Task: estimate the B2GP-PLYP-D3(BJ)//ωB97X-D3(BJ) result for the gas-phase dissociation MeNH2 → CH3 + NH2 (parent molecule: methylamine) (remark: not checked against measurements).
Answer: bond dissociation energy at 0 K 3.46 eV